Computed values

crystal  system  functional  remark  solute binding energy relative to a substitutional site in bulk RhAl, negative if bound [eV]
Al-substituting Mo at the [001] symmetric tilt Σ5 (310) grain boundary in CsCl-type RhAl  Al-site substitution, d = 1.3 Å from the GB plane, GB area per solute 0.84 nm²  DFT (r2SCAN)  not checked against measurements  -0.60